First-principles data

r2SCAN+rVV10 gives a surface Rh atom (bonded to 9 Rh, and to Ti and Br of the adsorbate; level with the adsorbate-free surface's top heavy atom; one of 4 alike) beside intact adsorbed TiBr4 on bare (111)-oriented rhodium surface (coverage 1.01 × 10¹⁴ cm⁻²) (remark: partly dissociated, with a bond stretched by over 18%) a minimum Rh–Rh bond length of 2.64 Å, a d_max(Rh–Rh) of 2.74 Å, a Rh(surface)-Ti(adsorbate) bond distance of 2.18 Å and a Rh(surface)-Br(adsorbate) bond distance of 3.01 Å.